First-principles data

HSE06 hybrid DFT run on CrVO4 (C2/m), on the lattice of NiVO4 finished: computed band-gap energy = 2.09 eV [experimental value: unstrained CrVO4 (phase II): band gap = 2.6 eV]
HSE12 run on Ca₂OsBiO₆ (R3̄, #148), -2% biaxial strain in the (0001) plane finished: computed band-gap energy = 2.10 eV
HSE06 hybrid DFT run on Ca4HfZr3S12 (Pm) finished: computed band-gap energy = 1.52 eV
HSE06 hybrid DFT run on In₆CN₂ (C2/m, #12), on the lattice of Sc6CN2 finished: computed band-gap energy = 0.00 eV
DFT (PBEsol) run on rutile GeO2 (P42/mnm), +1% uniaxial strain along [100] finished: computed band-gap energy = 1.55 eV [experimental value: unstrained GeO2 (rutile, P42/mnm): band gap = 4.68 eV]
DD-PBE0 run on Ca₂PN₃ (Cmce, #64) finished: computed band-gap energy = 4.13 eV
optB88-vdW run on KCaNb₂O₆ (Cmmm, #65) finished: computed band-gap energy = 0.00 eV
evGW0@PBEsol run on BaPd₂S₄ (P2₁/m, #11), +1.6% biaxial strain in the (001) plane finished: computed band-gap energy = 1.73 eV
HSE06 hybrid DFT run on PbCd₂Se₃ (C2/c, #15) finished: computed band-gap energy = 0.49 eV
r2SCAN meta-GGA run on ordered Ta₀.₆₂₅Nb₀.₃₇₅N (Amm2, #38) finished: computed band-gap energy = 0.00 eV
HSE06 hybrid DFT run on Au₂GaSn₂ (Cmc2₁, #36), +2.4% uniaxial strain along [010], other dimensions held finished: computed band-gap energy = 0.00 eV
HSE06 hybrid DFT run on Cu₅Co₂Ni₅ (C2/m, #12) finished: computed band-gap energy = 0.00 eV
DD-r2SCANH run on Mn₂SiSe₄ (I4̄2m, #121) finished: computed band-gap energy = 2.84 eV
HISS+SOC run on Zr₃Ti₃Sn₂Ge (P6̄2m, #189) finished: computed band-gap energy = 0.00 eV
rMS-RPBEl run on ZrPd₅Ga (P4/mmm, #123), -2% uniaxial strain along [001] finished: computed band-gap energy = 0.00 eV
DFT (PBEsol) run on GaAl2P3 (Cc), +2% uniaxial strain along [100], other dimensions held finished: computed band-gap energy = 1.42 eV
r2SCAN meta-GGA run on Ta₅C₃As₂ (R3̄m, #166), on the lattice of Ta5C3P2 finished: computed band-gap energy = 0.00 eV
PBEsol+DMFT run on NiAg₂Al₃ (P3m1, #156), on the lattice of NiAg2In3 finished: computed band-gap energy = 0.00 eV
r2SCAN meta-GGA run on K4Na2SbBi (P-6m2) finished: computed band-gap energy = 0.60 eV
DFT-LDA run on LaFCl₂ (P6₃/mmc, #194) finished: computed band-gap energy = 4.11 eV
HSE06+D3(BJ) run on C20H18 (C2), at 1.5 GPa finished: computed band-gap energy = 3.68 eV
evGW0@r2SCAN run on ordered Ga₀.₅Al₀.₅P₀.₅As₀.₅ (Pmm2, #25), at 6 GPa finished: computed band-gap energy = 1.82 eV
vdW-DF2 run on Mo₃Se₄Te₂ (Cm, #8), at 4.5 GPa finished: computed band-gap energy = 0.00 eV
HSE06 hybrid DFT run on MgIr₂Al₂ (Pmmn, #59) finished: computed band-gap energy = 0.00 eV
HSE06 hybrid DFT run on La₂Rh₄NiAs₃ (P4̄m2, #115) finished: computed band-gap energy = 0.00 eV
DFT (PBEsol) run on CoNiCu₃ (Imm2, #44), at 20 GPa finished: computed band-gap energy = 0.00 eV
HSE06 hybrid DFT run on PdSe₅SF₂ (P1, #1) finished: computed band-gap energy = 1.78 eV
SCAN+rVV10 run on fcc argon (Fm3̄m, #225), +1.6% biaxial strain in the (111) plane, other dimensions held finished: computed band-gap energy = 9.51 eV [experimental value: unstrained Ar (solid, Fm-3m): band gap = 14.16 eV]
PBEsol+DMFT run on Hf₂TaVS₈ (P3m1, #156), on the lattice of Hf2TaZrS8 finished: computed band-gap energy = 0.00 eV
HSE06 hybrid DFT run on Ta₄Pt₅Pd (P4/mmm, #123), +1.5% uniaxial strain along [100] finished: computed band-gap energy = 0.00 eV
HSE06 hybrid DFT run on RuCu₅Al (R3m, #160) finished: computed band-gap energy = 0.00 eV
HSE06 hybrid DFT run on Mg₄Pt₂PdIn (R3̄m, #166), on the lattice of Mg4Pt2PdAg finished: computed band-gap energy = 0.00 eV